DFT results

hexagonal GST147 (space group P3̄m1, no. 164) by DFT (LDA) -> volume 30 Å³/atom
Y₄O (space group Pm3̄m, no. 221) by hybrid DFT (HSE06) (remark: doubtful: it includes the strain energy of another functional's geometry) -> formation energy -1.1 eV/atom